Relaxed structures from a DFT study of these cases, among others:
- the reaction 1/2 Br2(g) → Br(surface) on initially bare GaAs(110), after adsorbing 1.5 Br per nm²
- the reaction Br(g) → Br(surface) on initially bare GaAs(110), after adsorbing 1.5 Br per nm²
- the reaction HBr(g) → Br(surface) + 1/2 H2(g) on initially bare GaAs(110), after adsorbing 1.5 Br per nm²
- the removal of one surface atom as GaBr(g) on initially bare GaAs(110), after adsorbing 1.5 Br per nm²
- the removal of one surface atom as Ga(g) on bare GaAs(110)
- the reaction 1/2 Br2(g) → Br(surface) on initially bare GaAs(110), after adsorbing 3.0 Br per nm²
- the reaction Br(g) → Br(surface) on initially bare GaAs(110), after adsorbing 3.0 Br per nm²
- the reaction HBr(g) → Br(surface) + 1/2 H2(g) on initially bare GaAs(110), after adsorbing 3.0 Br per nm²

They can include metastable forms and reference structures, such as a clean host or a free molecule. Learned potentials proposed many of the starting structures, and made any amorphous part.

The surface at one coverage (As30Br24Ga30), relaxed in r2SCAN+rVV10 with the first 24 atoms held:
84
Lattice="11.9803 0 0 0 11.2952 0 0 0 28" pbc="T T F"
As 1.997 1.584 2
As 5.99 1.583 2.001
As 9.984 1.584 2
As 1.997 7.231 2
As 5.99 7.231 2
As 9.984 7.231 2
Ga 0 0.397 2.671
Ga 3.993 0.396 2.671
Ga 7.987 0.396 2.671
Ga 0 6.044 2.671
Ga 3.993 6.044 2.671
Ga 7.987 6.044 2.671
Ga 1.996 2.787 4.159
Ga 5.99 2.787 4.159
Ga 9.984 2.787 4.159
As 0 4.211 4.239
As 3.993 4.21 4.239
As 7.987 4.21 4.239
Ga 1.997 8.434 4.158
Ga 5.99 8.434 4.159
Ga 9.984 8.434 4.158
As 0 9.858 4.238
As 3.993 9.858 4.238
As 7.987 9.858 4.238
Ga 3.826 0.171 6.037
Ga 8.155 0.171 6.038
Ga 0 0.281 5.996
Ga 3.826 5.819 6.038
Ga 8.155 5.819 6.038
Ga 0 5.93 5.997
As 5.991 1.305 6.356
As 1.97 1.657 6.362
As 10.011 1.657 6.362
As 5.991 6.953 6.356
As 1.97 7.304 6.362
As 10.01 7.305 6.362
Br 3.664 4.305 7.991
Br 8.316 4.306 7.991
Br 3.664 9.953 7.991
Br 8.316 9.953 7.991
Br 0 4.439 8.074
Br 0 10.086 8.074
As 5.99 1.873 8.813
As 5.99 7.521 8.812
Ga 4.038 0.523 9.547
Ga 7.944 0.524 9.548
Ga 4.038 6.171 9.547
Ga 7.944 6.172 9.548
Ga 0.001 0.475 9.811
Ga 0.001 6.123 9.812
As 2.024 1.859 10.12
As 9.96 1.859 10.12
As 2.024 7.506 10.121
As 9.959 7.507 10.12
Br 4.214 4.434 11.373
Br 7.76 4.439 11.372
Br 4.214 10.081 11.372
Br 7.76 10.086 11.372
Br 11.978 4.298 11.536
Br 11.978 9.946 11.536
As 2.089 1.321 12.532
As 9.912 1.321 12.532
As 6.001 1.707 12.476
As 2.088 6.968 12.532
As 9.911 6.969 12.532
As 6 7.355 12.477
Ga 0.012 0.355 13.33
Ga 0.011 6.002 13.33
Ga 4.222 0.364 13.363
Ga 7.783 0.37 13.366
Ga 4.22 6.012 13.364
Ga 7.782 6.018 13.367
Br 2.142 3.169 13.992
Br 9.828 3.17 13.991
Br 2.142 8.816 13.993
Br 9.829 8.817 13.991
Br 5.984 3.219 14.294
Br 5.985 8.866 14.295
Br 3.91 0.045 15.61
Br 8.076 0.041 15.614
Br 0.001 5.623 15.568
Br 3.909 5.693 15.611
Br 8.076 5.689 15.614
Br 0.001 11.271 15.567
